{"formula": "MgTi₃S₆", "sg": "P3̄m1, No. 164", "xc": "r2SCAN+rVV10", "permittivity at 633 nm (ε1)": 9.8, "permittivity at 633 nm (ε2)": 5.1}
{"formula": "Ta₃Fe", "sg": "Pm3̄n, No. 223", "xc": "r2SCAN", "permittivity at 633 nm (ε1)": -12, "permittivity at 633 nm (ε2)": 36}
{"formula": "EuZrAs₂", "sg": "R3̄m, No. 166", "xc": "r2SCAN", "permittivity at 633 nm (ε1)": 6.6, "permittivity at 633 nm (ε2)": 13}
{"formula": "Ti₄GeN₃", "sg": "P6₃/mmc, No. 194", "xc": "r2SCAN", "permittivity at 633 nm (ε1)": -14, "permittivity at 633 nm (ε2)": 25}
{"formula": "Y2W2C3", "sg": "C2/m", "xc": "r2SCAN", "permittivity at 633 nm (ε1)": 3.6, "permittivity at 633 nm (ε2)": 15}
{"formula": "CaFeSn₃", "sg": "I4mm, No. 107", "xc": "r2SCAN", "permittivity at 633 nm (ε1)": 0.10, "permittivity at 633 nm (ε2)": 26}
{"formula": "Y₃Cu₃Zn₈", "sg": "Immm, No. 71", "xc": "r2SCAN", "permittivity at 633 nm (ε1)": -13, "permittivity at 633 nm (ε2)": 17}
{"formula": "BaIn3Ge", "sg": "I4mm", "xc": "r2SCAN", "permittivity at 633 nm (ε1)": -2.1, "permittivity at 633 nm (ε2)": 27}